Formula & Space group & Case & Theory & Remark & Result \\
\hline
Ga$_{2}$VNb$_{3}$C$_{2}$(11$\bar{2}$0) surface & P3m1, trigonal & 7.7 Å slab & r²SCAN & - & surface energy 2.55 J/m2 \\
Fr$_{2}$TeS$_{2}$(1 1 0) surface & Cmc2$_{1}$, orthorhombic & 6.4 Å slab & HSE & - & electron affinity 1.11 eV \\
Ta$_{2}$Si(1 0 0) surface & Pnma, orthorhombic & 6.7 Å slab & HSE & - & density of states within about 0.2 eV of the Fermi level 0.486 states/eV per atom \\
Ir$_{5}$Mo$_{4}$Mg(1 1 0) surface & P4/mmm, tetragonal & 7.8 Å slab & DFT-LDA & doubtful & density of states within about 0.2 eV of the Fermi level 0.913 states/eV per atom \\
Nb3Rh7 & C2/m & (100) surface, 20.6 Å film & r²SCAN & - & mean distance to the nearest neighbour 2.632 Å; distance between the film's outermost nuclei 19.03 Å; shortest distance between two atoms 2.490 Å \\
Ni$_{2}$Se$_{3}$ & R$\bar{3}$c, rhombohedral & - & GGA-PBEsol & - & elastic constant C33 113.1 GPa; elastic constant C44 36.37 GPa; Poisson's ratio (Hill average) 0.365; longitudinal speed of sound in a polycrystal 4.721 km/s; transverse speed of sound in a polycrystal 2.176 km/s; elastic Debye temperature 285.4 K \\
Mg$_{2}$KCsSb$_{2}$ & P4mm, tetragonal & - & r²SCAN & - & lattice constant a 4.878 Å; lattice constant c 8.853 Å \\
InCoSc$_{2}$(1 1 0) surface & P4/mmm, tetragonal & 6.7 Å slab & GGA-PBEsol & - & net moment 0.00 μB/atom \\
GaRhIr$_{5}$Mo & Pmmm, orthorhombic & - & PET-MAD-S 1.6 (machine-learned potential) & - & energy of formation -0.31 eV/atom \\
Zn$_{4}$Rh$_{5}$Mg & P4/mmm, tetragonal & - & HSE & - & density of states within about 0.2 eV of the Fermi level 0.354 states/eV per atom \\
wurtzite-derived Mg$_{2}$PN$_{3}$ & - & cadmium dopant on a phosphorus site (CdP), dopant: Cd, 12.5% & r²SCAN & - & lattice constant a 9.820 Å; lattice constant b 5.678 Å; lattice constant c 4.822 Å; mean distance from the doped site to its 4 nearest neighbours 2.093 Å; change in volume per atom 3.915 % \\
ZnCu$_{5}$Sc$_{6}$(0 1 0) surface & Cmmm, orthorhombic & 13.7 Å slab & HSE & doubtful: it includes the strain energy of another functional's geometry & surface energy 1.36 J/m2 \\
HfCs$_{2}$Br$_{5}$I & I4mm, tetragonal & - & r²SCAN & - & elastic constant C33 16.28 GPa; elastic constant C44 7.69 GPa; Poisson's ratio (Hill average) 0.263; longitudinal speed of sound in a polycrystal 2.019 km/s; transverse speed of sound in a polycrystal 1.145 km/s; elastic Debye temperature 112.4 K \\
LaBaNO(0 1 0) surface & Pca2$_{1}$, orthorhombic & 8.6 Å slab & GGA-PBEsol & - & ionization energy 1.68 eV \\
Pd2SnSe3 & P-3m1 & - & r²SCAN & - & lattice constant a 7.587 Å; lattice constant c 5.112 Å; density 7.409 g/cm³; mean distance to the nearest neighbour 2.569 Å; shortest distance between two atoms 2.500 Å \\
SrInB2O6 & R-3 & neutral O interstitial, 40-atom cell & r²SCAN & doubtful: the average over energy may be far from the value at the Fermi level itself, and can even change the other way & density of states within about 0.4 eV of the Fermi level 0.451 states/eV per atom \\
PtZr$_{2}$Ge(0 1 0) surface & P2$_{1}$/m, monoclinic & 7.8 Å slab & HISS & - & density of states within about 0.2 eV of the Fermi level 0.461 states/eV per atom \\
V$_{2}$CrS$_{4}$ & P$\bar{1}$, triclinic & - & PBEsol+DMFT & - & largest lasting moment of a d shell in the paramagnet 2.732 μB; largest instantaneous moment of a d shell 3.079 μB \\
RbNaHgF6 & P312 & neutral F vacancy, 27-atom cell, from the pure elements & r²SCAN & - & defect formation energy 0.31 eV \\
CuPSe & Pnma, orthorhombic & - & rev-vdW-DF2 & doubtful: it includes the strain energy of another functional's geometry & energy of formation -0.12 eV/atom \\
MnZrP(0 1 0) surface & Pnma, orthorhombic & 5.4 Å slab & HSE12 & - & calculated band gap 0.00 eV \\
Pt$_{2}$SSe$_{3}$ & - & neutral sulfur antisite on the platinum site (SPt) (next to 1 S and 5 Se) in a sheet, simulation box of 24 atoms & HSE & doubtful & ionization energy 5.75 eV \\
fergusonite NbLaO$_{4}$ & - & rhenium dopant on a niobium site (ReNb), substituted fraction x = 1/4 & GGA-PBEsol & doubtful: the result may have an error that comes from the set-up or the analysis & largest spin moment on one atom 0.894 μB \\
Y$_{2}$SiS(1 0 0) surface & I4$_{1}$/amd, tetragonal & 11.2 Å slab & MS-PBEl & - & work function 3.59 eV \\
6R-TaS$_{2}$ & - & - & vdW-DF-cx & - & density of states within about 0.4 eV of the Fermi level 0.521 states/eV per atom \\
Li$_{2}$BrI(1 1 0) surface & I$\bar{4}$2d, tetragonal & 6.4 Å slab & DFT-LDA & - & electron affinity 2.36 eV \\
Ga$_{4}$BP$_{4}$Sb & - & (11-20) film, slab thickness of about 8 Å, indexed in the ordered cell, P atoms nearest the surface replaced with As & HISS & - & electron affinity 4.07 eV \\
PdCo & - & (0001) film, thickness ≈ 8 Å, indexed as {111} in the underlying cubic cell, Ru substituted for the outermost Pd & r²SCAN & - & density of states within about 0.2 eV of the Fermi level 0.975 states/eV per atom; spin polarisation near the Fermi level -11.83 %; largest spin moment on one atom 2.055 μB \\
TiZr$_{3}$La$_{2}$Ba$_{2}$N$_{10}$ & I4mm, tetragonal & - & TASK & - & density of states within about 0.4 eV of the Fermi level 0.530 states/eV per atom \\
AgScTe$_{2}$(0 0 1) surface & P$\bar{4}$2$_{1}$m, tetragonal & 4.6 Å slab & HISS+SOC & - & electron affinity 3.81 eV \\
GaAl5P3Sb3 & Pmm2 & neutral Ga-on-P antisite (site 2 of 2), 24-atom cell, from the pure elements & rev-vdW-DF2 & doubtful: it includes the strain energy of another functional's geometry & defect formation energy 2.70 eV \\
In$_{6}$Se$_{5}$S & P3m1, trigonal & cadmium dopant on an indium site (CdIn) (site 2 of 6), substituted fraction x = 1/18 & r²SCAN+D3(BJ) & - & lattice constant a 4.020 Å; lattice constant c 24.76 Å; mean distance from the doped site to its 4 nearest neighbours 2.667 Å; change in volume per atom -0.375 % \\